Formula, Symmetry, Method, Mean bond length between the Ga site and its 6 nearest neighbours [Å]
Sc2GaAlN4, Cm, DFT-PBE, 2.193
Ga6AlN7, C2/m, DFT-PBE, 2.127